Computed values

amorphous Al2O3 with 7.2 OH per nm², surface Al atom (bonded to 4 O, and to C of the adsorbate; 1.4 Å below the adsorbate-free surface's top heavy atom) beside reacted C2H2 (turned into C2H3O (with OH from the slab, on Al)), coverage 0.90 per nm² by HSE06 ΔSCF on r²SCAN+rVV10 geometries (remark: one small patch, and a learned potential made the glass; the surface is metastable, as it has a lower form; other products may be lower) => Al 2p3/2 chemical shift referenced to the substrate's own Al 2p3/2 line -0.08 eV